Calculated properties

hexagonal SrF2 (strontium fluoride) [P-62m] by r2SCAN => specific heat cv at 298 K 0.540 kJ/(kg K)